At the r2SCAN+D3(BJ)-ATM level, Si<sub>2</sub>CGe [P-4m2, #115] shows a density of states within about 0.2 eV of the Fermi level of 0.126 states/eV per atom.

At the DFT-LDA level, Ga<sub>5</sub>Hf [Cmmm, #65] (at the lattice parameters of HfAl<sub>5</sub>) shows a density of states within about 0.2 eV of the Fermi level of 0.455 states/eV per atom.